Simulation summary

Q: What does r²SCAN+rVV10 with HSE06 band edges give for the rhombohedral NaYS$_{2}$(10-14)/cubic GaAs(110) interface, fit 4?
A: The E$_{v}$(NaYS$_{2}$) - E$_{v}$(GaAs) is -1.50 eV and the E$_{c}$(NaYS$_{2}$) - E$_{c}$(GaAs) is 0.379 eV.

Q: What does a dielectric-dependent hybrid+SOC give for the β-Al$_{0.75}$In$_{0.25}$GaO$_{3}$–β-AlIn$_{0.5}$Ga$_{0.5}$O$_{3}$ heterointerface on β-AlIn$_{0.5}$Ga$_{0.5}$O$_{3}$(−201) (remark: this method failed a lab check: barrier for holes)?
A: The E$_{v}$(β-Al$_{0.75}$In$_{0.25}$GaO$_{3}$) - E$_{v}$(β-AlIn$_{0.5}$Ga$_{0.5}$O$_{3}$) is -0.107 eV.

Q: What does r²SCAN+rVV10 give for hexagonal Re(0001)/rhombohedral B$_{6}$P(10-11)?
A: The shortest nearest-neighbour distance across the interface is 2.26 Å and the dipole potential step across the interface is -0.597 eV.

Task: estimate the DFT (r2SCAN) result for Cu$_{2}$MoO$_{5}$ (C2/m).
Answer: atomic volume 13 Å^3/atom

Task: estimate the r²SCAN+rVV10 with HSE06 band edges result for the cubic YNiBi(100)/rock-salt MgO(100) interface.
Answer: E$_{v}$(YNiBi) - E$_{v}$(MgO) 3.84 eV and E$_{c}$(YNiBi) - E$_{c}$(MgO) -2.64 eV

Q: What does r²SCAN+rVV10 with HSE06 band edges give for the tetragonal CuInS$_{2}$(110)/perovskite KTaO$_{3}$(110) interface?
A: The E$_{v}$(CuInS$_{2}$) - E$_{v}$(KTaO$_{3}$) is 2.62 eV and the E$_{c}$(CuInS$_{2}$) - E$_{c}$(KTaO$_{3}$) is 0.377 eV.

Task: estimate the r²SCAN+rVV10 with HSE06 band edges result for Fm-3m Mg2Ge(110) on Cc Cu2GeSe3(010).
Answer: E$_{v}$(Mg$_{2}$Ge) - E$_{v}$(Cu$_{2}$GeSe$_{3}$) 0.223 eV and E$_{c}$(Mg$_{2}$Ge) - E$_{c}$(Cu$_{2}$GeSe$_{3}$) 0.161 eV

Task: estimate the r²SCAN+rVV10 with HSE06 band edges result for the rhombohedral AlF$_{3}$(10-11)/hexagonal AgCoO$_{2}$(0001) interface.
Answer: E$_{v}$(AlF$_{3}$) - E$_{v}$(AgCoO$_{2}$) -5.83 eV and E$_{c}$(AlF$_{3}$) - E$_{c}$(AgCoO$_{2}$) 2.12 eV

Q: What does r²SCAN+rVV10 with HSE06 band edges give for the cubic Rb$_{3}$AuO(110)/cubic Rb$_{2}$O(110) interface?
A: The E$_{v}$(Rb$_{3}$AuO) - E$_{v}$(Rb$_{2}$O) is -0.0306 eV and the E$_{c}$(Rb$_{3}$AuO) - E$_{c}$(Rb$_{2}$O) is -1.80 eV.

Task: estimate the r²SCAN+rVV10 with HSE06 band edges result for the tetragonal BaTe$_{3}$(001)/tetragonal Pb$_{2}$ZrTiO$_{6}$(110) [perovskite (100)] interface.
Answer: E$_{v}$(BaTe$_{3}$) - E$_{v}$(Pb$_{2}$ZrTiO$_{6}$) -0.550 eV

Q: What does r²SCAN+rVV10 give for tetragonal Hf$_{2}$Ge(211)/rhombohedral Bi(01-12)?
A: The ideal work of separation is 1.72 J/m2, the shortest nearest-neighbour distance across the interface is 2.75 Å and the ΔΦ (Hf$_{2}$Ge relative to Bi) is 0.207 eV.

Q: What does r²SCAN+rVV10 give for rhombohedral Sb(0001)/cubic AlP(110) (remark: this method failed a lab check: work of separation)?
A: The ideal work of separation is 0.458 J/m2.

Q: What does r²SCAN+rVV10 with HSE06 band edges give for the trigonal MgI$_{2}$(0001)/rhombohedral Al$_{2}$O$_{3}$(0001) interface?
A: The E$_{v}$(MgI$_{2}$) - E$_{v}$(Al$_{2}$O$_{3}$) is 0.632 eV and the E$_{c}$(MgI$_{2}$) - E$_{c}$(Al$_{2}$O$_{3}$) is -3.43 eV.

Q: What does r²SCAN+rVV10 with HSE06 band edges give for the rhombohedral Bi$_{2}$Te$_{2}$S(0001)/trigonal HfS$_{2}$(0001) interface?
A: The E$_{v}$(Bi$_{2}$Te$_{2}$S) - E$_{v}$(HfS$_{2}$) is 1.38 eV and the E$_{c}$(Bi$_{2}$Te$_{2}$S) - E$_{c}$(HfS$_{2}$) is -0.237 eV.

Task: estimate the r²SCAN+rVV10 result for P63/mmc Ti3AlC2(0001) on Pm-3m NbRh3(111).
Answer: ideal work of separation 5.08 J/m2, shortest nearest-neighbour distance across the interface 2.46 Å and ΔΦ (Ti$_{3}$AlC$_{2}$ relative to NbRh$_{3}$) -0.406 eV

Q: What does r²SCAN+rVV10 with HSE06 band edges give for CdBr2 on ZrSeS (remark: this method failed a lab check: barrier for holes)?
A: The E$_{v}$(ZrSeS) - E$_{v}$(CdBr$_{2}$) is 1.63 eV.

Q: What does r²SCAN+rVV10 with HSE06 band edges give for 1L-MoS$_{2}$/1L-WSi$_{2}$N$_{4}$?
A: The E$_{c}$(MoS$_{2}$) - E$_{c}$(WSi$_{2}$N$_{4}$) is -1.18 eV.

Q: What does HSE06+SOC give for the In$_{0.875}$Al$_{0.125}$P–MgS$_{0.5625}$Te$_{0.4375}$ heterointerface on InP(110) (remark: this method failed a lab check: barrier for electrons)?
A: The E$_{c}$(MgS$_{0.5625}$Te$_{0.4375}$) - E$_{c}$(In$_{0.875}$Al$_{0.125}$P) is 0.815 eV.

Task: estimate the HSE06+SOC result for the Si–Si$_{0.8125}$Ge$_{0.1875}$ heterointerface on Si(001).
Answer: E$_{c}$(Si$_{0.8125}$Ge$_{0.1875}$) - E$_{c}$(Si) 0.0546 eV, E$_{v}$(Si) - E$_{v}$(Si$_{0.8125}$Ge$_{0.1875}$) -0.197 eV, calculated E$_{g}$(Si) 1.12 eV and calculated E$_{g}$(Si$_{0.8125}$Ge$_{0.1875}$) 0.980 eV

Q: What does r²SCAN+rVV10 give for hexagonal PbI$_{2}$(0001) [4H polytype]/orthorhombic Ba$_{3}$P$_{4}$(010)?
A: The ideal work of separation is 0.477 J/m2, the shortest nearest-neighbour distance across the interface is 2.67 Å and the dipole potential step across the interface is 1.38 eV.

Task: estimate the r²SCAN+rVV10 result for grossite CaAl$_{4}$O$_{7}$(110)/tetragonal RbAgO(110).
Answer: ideal work of separation 1.53 J/m2, shortest nearest-neighbour distance across the interface 1.76 Å and dipole potential step across the interface 2.94 eV

Task: estimate the r²SCAN+rVV10 result for trigonal MgAl$_{2}$C$_{2}$(10-11)/tetragonal CuInS$_{2}$(101).
Answer: ideal work of separation 0.936 J/m2, shortest nearest-neighbour distance across the interface 1.95 Å and dipole potential step across the interface -0.900 eV

Task: estimate the the RPA on formation and cohesion (on r²SCAN's orbitals) result for Zr$_{2}$Fe (I4/mcm).
Answer: cohesive energy in the random-phase approximation 5.41 eV/atom

Q: What does r²SCAN+rVV10 with HSE06 band edges give for Sb(0001) on BaO-ended BaTiO3(001) (cubic perovskite structure)?
A: The Φ$_{Bn}$ is 2.40 eV.